Pt6MoCr [#187] / r²SCAN / spin polarisation near the Fermi level 22.68 % / Hill shear modulus 85.84 GPa / E_VRH 231.9 GPa / elastic stiffness c11 413.1 GPa / elastic stiffness c12 185.5 GPa / elastic stiffness c13 188.8 GPa
TiPtNiHg [I-4m2] / GGA-PBEsol / D(E) averaged from about 0.2 eV below to about 0.2 eV above EF 0.971 states/eV per atom / mean magnitude of the group velocity on the Fermi surface 1.505 10⁵ m/s